{"compound": "MgCdS2", "space_group": "P3m1", "system": "temperature: 300", "method": "r2SCAN+rVV10", "lattice thermal conductivity along the c axis at room temperature (BTE, r2SCAN) [W/m·K]": 3.08}
{"compound": "Na2Co2GeO6", "space_group": "C2/m", "system": "temperature: 300", "method": "r2SCAN meta-GGA", "lattice thermal conductivity along the c axis at room temperature (BTE, r2SCAN) [W/m·K]": 6.21}
{"compound": "Cu2HfTe3", "space_group": "C2/m", "system": "temperature: 300", "method": "r2SCAN+rVV10", "lattice thermal conductivity along the c axis at room temperature (BTE, r2SCAN) [W/m·K]": 1.99}
{"compound": "CuTeSeI", "space_group": "P21/c", "system": "temperature: 300", "method": "r2SCAN+rVV10", "lattice thermal conductivity along the c axis at room temperature (BTE, r2SCAN) [W/m·K]": 0.49}
{"compound": "4H-SiC", "space_group": "P63mc", "system": "temperature: 300", "method": "r2SCAN meta-GGA", "lattice thermal conductivity along the c axis at room temperature (BTE, r2SCAN) [W/m·K]": 334.70, "measured": "thermal conductivity 324 W/(m K) (4H, single crystal, along c, 300 K, semi-insulating)"}
{"compound": "Zn2CoGa3O8", "space_group": "R-3m", "system": "temperature: 300", "method": "r2SCAN meta-GGA", "lattice thermal conductivity along the c axis at room temperature (BTE, r2SCAN) [W/m·K]": 28.09}
{"compound": "LaScSi2O4N2", "space_group": "C2/c", "system": "temperature: 300", "method": "r2SCAN meta-GGA", "lattice thermal conductivity along the c axis at room temperature (BTE, r2SCAN) [W/m·K]": 9.91}
{"compound": "K4In4Ge19", "space_group": "P-43n", "system": "temperature: 300", "method": "r2SCAN meta-GGA", "lattice thermal conductivity along the c axis at room temperature (BTE, r2SCAN) [W/m·K]": 2.77}
{"compound": "W2AsTe4", "space_group": "P-3m1", "system": "temperature: 300", "method": "r2SCAN+rVV10", "lattice thermal conductivity along the c axis at room temperature (BTE, r2SCAN) [W/m·K]": 0.96}
{"compound": "AlB2N3", "space_group": "Imm2", "system": "temperature: 300", "method": "r2SCAN meta-GGA", "lattice thermal conductivity along the c axis at room temperature (BTE, r2SCAN) [W/m·K]": 133.79}
{"compound": "AlHf6O9N3", "space_group": "R3", "system": "temperature: 300", "method": "r2SCAN meta-GGA", "lattice thermal conductivity along the c axis at room temperature (BTE, r2SCAN) [W/m·K]": 5.13}
{"compound": "GaSiCN", "space_group": "P3m1", "system": "temperature: 300", "method": "r2SCAN meta-GGA", "lattice thermal conductivity along the c axis at room temperature (BTE, r2SCAN) [W/m·K]": 174.66}
{"compound": "scheelite-type ZrGeO4", "system": "temperature: 300", "method": "r2SCAN meta-GGA", "lattice thermal conductivity along the c axis at room temperature (BTE, r2SCAN) [W/m·K]": 9.58}
{"compound": "NaSi3As3", "space_group": "Pbam", "system": "temperature: 300", "method": "r2SCAN+rVV10", "lattice thermal conductivity along the c axis at room temperature (BTE, r2SCAN) [W/m·K]": 4.64}
{"compound": "calcite-type GaBO3", "system": "temperature: 300", "method": "r2SCAN meta-GGA", "lattice thermal conductivity along the c axis at room temperature (BTE, r2SCAN) [W/m·K]": 17.53}
{"compound": "Cu2GeO3", "space_group": "C2/m", "system": "temperature: 300", "method": "r2SCAN meta-GGA", "lattice thermal conductivity along the c axis at room temperature (BTE, r2SCAN) [W/m·K]": 7.10}